Simulation summary

r2SCAN with a full core hole gives an O atom (neighbours Ga at 1.87 Å (which has 4 O), Ga at 1.94 Å (5 O), Zn at 1.99 Å (4 O)) in low-density a-InGaZnO4 model with ρ = 5.24 g·cm⁻³ (defect-free, melt-quenched sample 2, broadened by 1 eV, energy scale aligned to the experimental peak of ZnO) (remark: not checked against measurements; a learned potential made the glass) a X-ray absorption cross-section σ at O K-edge peak 1 of 4 of 0.93 Mb, a σ_peak (O K-edge, 2nd of 4 peaks) of 0.77 Mb, an absolute height of the 3rd of 4 oxygen K-edge absorption peaks of 0.90 Mb and an O K-edge NEXAFS peak height (absolute cross section, 4th of 4 peaks) of 0.41 Mb.